DFT results

We ran rev-vdW-DF2 on GaLi₂Rh (space group F-43m) and found that its calculated band gap is 0.00 eV.
When C₃₂H₃₀O₈S₂ (space group P-1) (under 1.5 GPa) is calculated with DFT (LDA), the calculated smallest direct gap is 0.678 eV.